First-principles data

crystal	space group	case	method	electronic density of states near the Fermi level (within about 0.2 eV) [states/eV per atom]	E_strained − E_unstrained [meV per atom]	average in-plane normal stress (+ tensile, − compressive) [GPa]
orthorhombic CoNiGeSi	#31	-2.4% (001) biaxial strain	LDA	0.360	14.56	-8.292